Calculated properties

* LiF (Fm-3m): GW (G0W0@PBE) computed band gap Eg 13.3 eV; vs experimental value: band gap = 14.0 eV
* InGaAsSb (No. 156), (0001) biaxial strain, ε = -1.2%: PBE+D3 D(E) averaged from about 0.2 eV below to about 0.2 eV above EF 0.125 states/eV per atom
* ZrTaCu2 (P4mm), +2% biaxial strain in the (001) plane: DFT (PBEsol) strain perpendicular to the (001) plane -3.309 %
* ReSnTe4 (P3m1): LAK D(E) averaged from about 0.2 eV below to about 0.2 eV above EF 0.775 states/eV per atom
* In2Ga2AlSb5 (No. 44), (001) plane strained biaxially by +3%, remaining dimensions unchanged: SevenNet-l3i5 (machine-learned potential) E(ε) − E(0) 13.45 meV per atom, mean in-plane stress (negative in compression) 2.113 GPa
* K2CO3 (No. 194): mBJ electron band mass 0.68 m₀
* Ti2CoCu (No. 123): PET-OMat-S (machine-learned potential) elastic modulus C44 37.59 GPa
* rock-salt AgCl, +1.5% strain applied along the [001] axis: PET-MAD-S 1.6 (machine-learned potential) E(ε) − E(0) 0.720 meV per atom, uniaxial stress (tension positive) 0.651 GPa